First-principles data

Σ57 (558)[1$\bar{1}$0] symmetric tilt boundary of a bcc niobium bicrystal by RPBE (remark: not checked against measurements; may depend on the cell's size) → work of separation 3.67 J/m²
rock-salt MgO Σ17 (223)[1$\bar{1}$0] symmetric tilt grain boundary by DFT-PBEsol (remark: not checked against measurements) → work of separation 2.72 J/m²
boundary between matrix and twin for (433) twinning in C11b-phase MoSi$_2$ by DFT-PBEsol (remark: not checked against measurements) → work of separation 3.46 J/m²
θ-CuAl$_2$(110) homojunction with Al/Al$_2$ terminations and an interfacial N coverage of 8.2 atoms nm⁻², bottom-to-top order, close-packed directions parallel by DFT-r2SCAN (remark: this method missed its lab check; an idealized interface; the parted faces rebuild; a lower structure may exist) → work of separation (at the weakest cut) 1.74 J/m²